Calculated properties

Cs2Ga2O(BO3)2 in P21/c
functional: r²SCAN + SOC
valence spin splitting: 0.00 meV
valence spin splitting coefficient α: 0.00 eV Å
conduction spin splitting: 0.00 meV
conduction spin splitting coefficient α: 0.00 eV Å

CmRhIr in Imma, no. 74
functional: r2SCAN
mean Bader basin volume (Cm): 18.0 Å³
mean Bader basin volume (Rh): 16.9 Å³
mean Bader basin volume (Ir): 19.2 Å³

C16H26B2N2O8 in P1, no. 1
functional: r²SCAN+rVV10 shifted to the HSE06 gap
onset of direct absorption at 1 per μm: 5.21 eV
theoretical onset above band gap: 0.00 eV
onset of direct absorption at 10 per μm: 5.22 eV
direct absorption at 589 nm: 0.00 per μm
efficiency of an ideal solar cell 0.5 μm thick by direct absorption: 0.0 %

Au8Mg2Sn in Immm, no. 71
functional: r2SCAN
resistivity times mean free path along worst axis: 19.2 ×10⁻¹⁶ Ω m²